We ran ωB97X-D3(BJ) on the gas-phase protolysis MnCp2 + N2H4 → Mn(NH2NH)Cp + CpH and found that its Mn-N distance (new bond in the first product) is 1.90 Å, its Mn-N Mayer bond order (new bond in the first product) is 0.95, its Hirshfeld charge on the Mn in the first product is 0.40 e, its H-C distance (new bond in the second product) is 1.11 Å and its H-C Mayer bond order (new bond in the second product) is 0.92.

When gaseous Mn(iPr-fmd)2 (iPr-fmd: N,N'-diisopropylformamidinato) is calculated with PBE0-D3(BJ), the Mn-N distance (centre to ligand) is 2.112 Å, the intrinsic atomic orbital charge on the central Mn is 1.29 e and the Bader charge on the central Mn is 1.41 e.

When the Mn-N pair (Mn on Al's site and interstitial N) in Al in Fm-3m (108-site supercell) is calculated with r²SCAN, the Mn-N distance (in the most stable configuration found) is 4.33 Å.